Computed values

gas-phase ion-pair formation e⁻ + MoCl3(NCMe)2 → MoCl2(NCMe)2⁺ + Cl⁻ + e⁻, NCMe: acetonitrile by PBE0-D3(BJ)//ωB97X-D3(BJ) (remark: not checked against measurements) → 0 K thermochemical limit for the reaction 6.02 eV
the gas-phase ion-pair formation e⁻ + tBuF → CH3CF(CH2)CH3⁺ (rearranged) + H⁻ + e⁻, parent molecule: tert-butyl fluoride by CCSD(T)//ωB97X-D3(BJ) (remark: not checked against measurements) → 0 K thermochemical limit for the reaction 10.69 eV
gas-phase ion-pair formation e⁻ + MoO2Et → Mo(O)Et⁺ (rearranged) + O⁻ + e⁻ by ωB97M-V//ωB97X-D3(BJ) (remark: not checked against measurements; unsure, as CCSD(T) disagrees; a ground state's spin is unsure) → 0 K thermochemical limit for the reaction 12.21 eV
the gas-phase dissociative electron attachment e⁻ + ZnF(acac) → Zn(acac) + F⁻, acac: acetylacetonato by PBE0-D3(BJ)//ωB97X-D3(BJ) (remark: not checked against measurements) → 0 K thermochemical limit for the reaction 1.95 eV
dissociative attachment process e + MoHF3 → H + MoF3⁻ in the gas phase by r²SCAN-D4//ωB97X-D3(BJ) (remark: not checked against measurements; a ground state's spin is unsure) → 0 K thermochemical limit for the reaction 1.36 eV
reaction SiHF2Cl(g) + e⁻ → SiF2Cl⁺(g) + H(g) + 2e⁻ by CCSD(T)//ωB97X-D3(BJ) (remark: not checked against measurements) → 0 K thermochemical limit for the reaction 12.69 eV
the gas-phase dissociative ionization e⁻ + SiOCl → SiO⁺ + Cl + 2 e⁻ by r²SCAN-D4//ωB97X-D3(BJ) (remark: not checked against measurements) → 0 K thermochemical limit for the reaction 13.56 eV
gas-phase dissociative electron attachment e⁻ + HfCl(OEt) → HfCl + OEt⁻ by B2GP-PLYP-D3(BJ)//ωB97X-D3(BJ) (remark: not checked against measurements; the spin-orbit correction may lower a closed shell slightly too much; spin-contaminated) → 0 K thermochemical limit for the reaction 3.92 eV